DFT results

DD-PBE0 on HSE06 geometries gives a pair made of a nitrogen vacancy and a carbon dopant on a boron site in h-BN (at the measured lattice, charge -1, spin 1/2, about C1 symmetry, nucleus: B with 3 N at 1.42 to 1.47 Å, 2.42 Å from the atom with the most spin) (remark: this charge is never the stable one) an isotropic ¹¹B hyperfine coupling a of 0.55 MHz, an axial ¹¹B hyperfine coupling b (A∥ = a + 2b) of 1.63 MHz, a quadrupole coupling eQVzz/h of ¹¹B of 3.70 MHz and a net spin on the atom (in its Voronoi cell) of 0.029 electrons.